{"formula": "AgPd3", "sg": "P63/mmc, No. 194", "case": "(0001) surface plane, film thickness 9.1 Å", "xc": "r2SCAN+rVV10", "computed band-gap energy [eV]": 0.00}
{"formula": "Ba2VO4", "sg": "I4/mmm", "xc": "HSE06 hybrid DFT", "largest local spin magnetic moment μ_spin [μ_B]": 0.851}